Simulation summary

Ca2Sn3O8 (C2/m), +2% axial strain along [010] at fixed cross-section
functional: optB88-vdW
strain-induced change in total energy: 3.546 meV/atom
uniaxial tensile stress (negative in compression): 3.895 GPa